r2SCAN gives the (11-20) hexagonal Sc2Y2Si3 surface (space group P-6m2, #187) (film thickness 7.1 Å) (remark: doubtful: it includes the strain energy of another functional's geometry) a surface energy σ of 1.12 J/m².

PET-OMat-S (machine-learned potential) predicts that the (10-10) wurtzite CdS surface (space group P6_3mc, #186) (film thickness 7.3 Å) has a surface energy σ of 0.30 J/m².

PET-MAD-S 1.6 (machine-learned potential) predicts that the (010) monoclinic Al5PAs4 surface (space group Cm, #8) (film thickness 4.0 Å) has a surface energy σ of 0.70 J/m².

PBEsol gives the (100) surface of rammelsbergite (NiAs2) (space group Pnnm, #58) (film thickness 11.8 Å) a surface energy σ of 1.45 J/m².

optB88-vdW gives the (11-20) trigonal In2PAs surface (space group P3m1, #156) (film thickness 6.3 Å) a surface energy σ of 0.63 J/m².

PBE predicts that the (11-20) trigonal WTaN2 surface (space group P3m1, #156) (film thickness 4.5 Å) (remark: doubtful: it includes the strain energy of another functional's geometry) has a surface energy σ of 1.42 J/m².

PBE predicts that the (11-20) hexagonal NbTaN2 surface (space group P-6m2, #187) (film thickness 6.0 Å) has a surface energy σ of 2.45 J/m².

PET-MAD-S 1.6 (machine-learned potential) predicts that the (010) orthorhombic Nb5TaP6 surface (space group Imm2, #44) (film thickness 15.1 Å) has a surface energy σ of 2.70 J/m².

PBE gives the (110) tetragonal IrRu surface (space group P4/mmm, #123) (film thickness 3.8 Å) (remark: doubtful: it includes the strain energy of another functional's geometry) a surface energy σ of 3.01 J/m².

RPBE gives the (0001) surface of Mn3Sn (space group P63/mmc) (6.4 Å film) (remark: doubtful: it includes the strain energy of another functional's geometry) a surface energy σ of 1.45 J/m².

PBEsol gives the (110) orthorhombic IrMnB4 surface (space group Pmm2, #25) (film thickness 9.7 Å) (remark: doubtful: it includes the strain energy of another functional's geometry) a surface energy σ of 2.26 J/m².

PET-OMAD-S (machine-learned potential) predicts that the (010) monoclinic Pd2RhIr surface (space group C2/m, #12) (film thickness 5.4 Å) has a surface energy σ of 2.37 J/m².

PBEsol predicts that the (110) surface of InGaAlP3 (space group C2221) (5.3 Å film) has a surface energy σ of 0.91 J/m².

PBEsol predicts that the (100) monoclinic MgSiO3 surface (space group C2/m, #12) (film thickness 10.3 Å) has a surface energy σ of 1.13 J/m².

PBEsol gives the (111) cubic Cd3Ca surface (space group Pm-3m, #221) (film thickness 10.5 Å) a surface energy σ of 0.57 J/m².

WC gives the (100) tetragonal Sn5Li2 surface (space group P4/mbm, #127) (film thickness 15.2 Å) (remark: doubtful: it includes the strain energy of another functional's geometry) a surface energy σ of 0.53 J/m².

PBEsol gives the (0001) surface of CaMg2Sb2 (space group P-3m1) (14.9 Å film) a surface energy σ of 0.59 J/m².

PBEsol gives the (11-20) A-type Y2O3 surface (space group P-3m1, #164) (film thickness 5.5 Å) a surface energy σ of 1.63 J/m². In the lab, Y2O3 (cubic, Ia-3) shows a mean surface energy of 1.66 J/m² (surface enthalpy).

PET-OMat-S (machine-learned potential) gives the (100) surface of GeO2 (space group P43212) (5.0 Å film) a surface energy σ of 0.47 J/m².

SevenNet-l3i5 (machine-learned potential) gives the (11-20) rhombohedral Ta2BP surface (space group R-3m, #166) (film thickness 8.3 Å) a surface energy σ of 2.07 J/m².

PBE+D3(BJ) gives the (11-20) surface of SiC3 (space group R3m) (4.2 Å film) (remark: doubtful: it includes the strain energy of another functional's geometry) a surface energy σ of 2.21 J/m².

PBEsol gives the (001) monoclinic PdP2 surface (space group C2/c, #15) (film thickness 7.5 Å) a surface energy σ of 1.64 J/m².

PBEsol gives the (001) AlMoB MAB phase surface (film thickness 10.8 Å) a surface energy σ of 3.06 J/m².

PBEsol predicts that the (11-20) delafossite CoPdO2 surface (film thickness 8.4 Å) has a surface energy σ of 1.73 J/m².

r2SCAN gives the (110) orthorhombic Ni2PtFe surface (space group Pmmm, #47) (film thickness 6.3 Å) (remark: doubtful: it includes the strain energy of another functional's geometry) a surface energy σ of 1.87 J/m².

PET-OMat-S (machine-learned potential) predicts that the (110) surface of TiTaSi4 (space group F222) (8.3 Å film) has a surface energy σ of 2.32 J/m².

PET-MAD-S 1.6 (machine-learned potential) gives the (100) orthorhombic PtHfGe2 surface (space group Pmn2_1, #31) (film thickness 3.8 Å) a surface energy σ of 1.22 J/m².

LDA gives the (0001) surface of ScSn3 (space group P63/mmc) (11.3 Å film) (remark: doubtful: it includes the strain energy of another functional's geometry) a surface energy σ of 0.55 J/m².

PBEsol predicts that the (100) orthorhombic MoWN2 surface (space group Pmm2, #25) (film thickness 7.1 Å) has a surface energy σ of 2.22 J/m².

PET-OMAD-S (machine-learned potential) predicts that the (010) surface of TiIrSi2 (space group P21/m) (8.0 Å film) has a surface energy σ of 1.58 J/m².

RPBE gives the (010) orthorhombic TaNbSi2 surface (space group Amm2, #38) (film thickness 6.5 Å) (remark: doubtful: it includes the strain energy of another functional's geometry) a surface energy σ of 1.94 J/m².

PET-OMat-S (machine-learned potential) predicts that the (010) orthorhombic Ta3Hf2C5 surface (space group Immm, #71) (film thickness 6.8 Å) has a surface energy σ of 1.41 J/m².